DFT results

r²SCAN+rVV10 run on Si36O75H6 model of amorphous SiO2 with a 1:6 OH-to-Si ratio, one H2O molecule, at one cell's bottleneck, in a ring of 12 Si and 12 O atoms, centred 2.13 Å from the nearest atom of the undisturbed glass, closest contact H to O 1.93 Å (remark: not checked against measurements; the glass is a bond-switching model; a lower path may be missing) finished: permeation activation energy E_P (maximum along the most favorable pathway through the glass, measured from the free gas) = 0.10 eV, E_a for diffusion (highest transition state on the easiest route through the glass vs. the most stable site) = 0.85 eV, permeation-barrier zero-point correction ΔE_ZPE = 0.11 eV
r²SCAN on r²SCAN+rVV10 geometries run on ordinary-density a-SiO2 constructed with a bond-switching algorithm, one Ar atom (remark: the same calculation in r2SCAN+rVV10 missed its lab check on average over such films; the glass is a bond-switching model) finished: overall permeation barrier along the optimal minimum-energy path (MEP) through the glass, referenced to the isolated gas species (5-cell median) = 1.17 eV, median of E_TS − E_min for diffusion over 5 cells (TS: highest point of the easiest path through the glass, min: lowest-energy site) = 1.14 eV
r²SCAN on r²SCAN+rVV10 geometries run on Si2N2O in the amorphous state, one H2O molecule, at one cell's bottleneck, centred 1.94 Å from the nearest atom of the undisturbed glass, closest contact H to O 1.62 Å (remark: not checked against measurements; a learned potential made the glass; for the intact gas, which may also react with the glass; the gas reacts beyond the saddle) finished: permeation activation energy E_P (maximum along the most favorable pathway through the glass, measured from the free gas) = 2.57 eV, E_a for diffusion (highest transition state on the easiest route through the glass vs. the most stable site) = 3.04 eV
r²SCAN on r²SCAN+rVV10 geometries run on phosphosilicate glass with one P to eight Si (modelled as Si32P4O74), one H2 molecule, at one cell's bottleneck, in a ring of 9 Si, 1 P and 10 O atoms, centred 2.29 Å from the nearest atom of the undisturbed glass, closest contact H to O 2.24 Å (remark: not checked against measurements; the glass is a bond-switching model) finished: permeation activation energy E_P (maximum along the most favorable pathway through the glass, measured from the free gas) = 0.35 eV, E_a for diffusion (highest transition state on the easiest route through the glass vs. the most stable site) = 0.40 eV
r²SCAN+rVV10 run on amorphous hydrogenated carbon (a-C:H) containing 36 at.% hydrogen (C96H54 model), one N2 molecule (remark: not checked against measurements; the glass is a bond-switching model; for the intact gas, which may also react with the glass) finished: overall permeation barrier along the optimal minimum-energy path (MEP) through the glass, referenced to the isolated gas species (5-cell median) = 1.83 eV, zero-point-corrected permeation barrier (maximum along the most favorable pathway through the glass, referenced to the isolated gas-phase species, median of 5 simulation cells) = 1.89 eV, median of E_TS − E_min for diffusion over 5 cells (TS: highest point of the easiest path through the glass, min: lowest-energy site) = 1.73 eV, ZPE-corrected diffusion barrier (highest point on the lowest-barrier path through the glass, relative to the most stable site, median of 5 cells) = 1.76 eV
PBE0-D3(BJ) on r²SCAN+rVV10 geometries run on Al2O3 in the amorphous state, one H2 molecule (remark: not checked against measurements; a learned potential made the glass) finished: overall permeation barrier along the optimal minimum-energy path (MEP) through the glass, referenced to the isolated gas species (5-cell median) = 1.92 eV, median of E_TS − E_min for diffusion over 5 cells (TS: highest point of the easiest path through the glass, min: lowest-energy site) = 1.79 eV
r²SCAN on r²SCAN+rVV10 geometries run on Si3N4 in the amorphous state, one H2 molecule (remark: not checked against measurements; a learned potential made the glass; for the intact gas, which may also react with the glass; in some cells the gas reacts beyond the saddle) finished: overall permeation barrier along the optimal minimum-energy path (MEP) through the glass, referenced to the isolated gas species (5-cell median) = 2.85 eV, median of E_TS − E_min for diffusion over 5 cells (TS: highest point of the easiest path through the glass, min: lowest-energy site) = 2.71 eV
r²SCAN+rVV10 run on hydrogenated amorphous silicon carbon nitride (SiCN:H) with 21 at.% H (model composition Si46N32C26H28), one Kr atom (remark: not checked against measurements; the glass is a bond-switching model) finished: overall permeation barrier along the optimal minimum-energy path (MEP) through the glass, referenced to the isolated gas species (5-cell median) = 3.47 eV, zero-point-corrected permeation barrier (maximum along the most favorable pathway through the glass, referenced to the isolated gas-phase species, median of 5 simulation cells) = 3.50 eV
rev-vdW-DF2 on r²SCAN+rVV10 geometries run on bridged organosilica glass (SiCOH) with 25% CH2 and 75% O bridges (simulated as Si32C16O48H32), one N2 molecule, at one cell's bottleneck, in a ring of 7 Si and 7 O atoms, centred 2.47 Å from the nearest atom of the undisturbed glass, closest contact N to O 2.69 Å (remark: not checked against measurements; the glass is a bond-switching model) finished: permeation activation energy E_P (maximum along the most favorable pathway through the glass, measured from the free gas) = 0.58 eV, E_a for diffusion (highest transition state on the easiest route through the glass vs. the most stable site) = 0.82 eV
rev-vdW-DF2 on r²SCAN+rVV10 geometries run on porous methylated silica glass (SiCOH) containing two CH3 groups per three Si (modeled by Si27C18O45H54), one HCl molecule, at one cell's bottleneck, centred 3.03 Å from the nearest atom of the undisturbed glass, closest contact H to H 2.36 Å (remark: not checked against measurements; the glass is a bond-switching model; the gas only turns or shifts at the saddle; the top is approximate, as no saddle converged) finished: permeation activation energy E_P (maximum along the most favorable pathway through the glass, measured from the free gas) = -0.22 eV, E_a for diffusion (highest transition state on the easiest route through the glass vs. the most stable site) = 0.21 eV
r²SCAN on r²SCAN+rVV10 geometries run on Al2SiO5 in the amorphous state, one H2 molecule, at one cell's bottleneck, in a ring of 3 Al, 3 Si and 6 O atoms, centred 1.74 Å from the nearest atom of the undisturbed glass, closest contact H to O 2.06 Å (remark: not checked against measurements; a learned potential made the glass) finished: permeation activation energy E_P (maximum along the most favorable pathway through the glass, measured from the free gas) = 0.98 eV, E_a for diffusion (highest transition state on the easiest route through the glass vs. the most stable site) = 0.93 eV
PBE0-D3(BJ) on r²SCAN+rVV10 geometries run on a-SiBCN containing 8 at.% H (Si28B24N54C8H10 cell), one Ne atom, at one cell's bottleneck, in a ring of 8 Si, 3 B and 11 N atoms, centred 1.97 Å from the nearest atom of the undisturbed glass, closest contact Ne to H 2.06 Å (remark: not checked against measurements; the glass is a bond-switching model) finished: permeation activation energy E_P (maximum along the most favorable pathway through the glass, measured from the free gas) = 0.45 eV, E_a for diffusion (highest transition state on the easiest route through the glass vs. the most stable site) = 0.55 eV